amorphous InGaZnO₄ generated with a cooling rate of 270 K/ps, O atom (bonded to 2 In and 1 Zn at 1.94 to 2.17 Å), defect-free, melt-quenched sample 8 / LAK on r2SCAN geometries (remark: such values missed their lab check; a learned potential made the glass) / quadrupole coupling C_Q of ¹⁷O: 3.96 MHz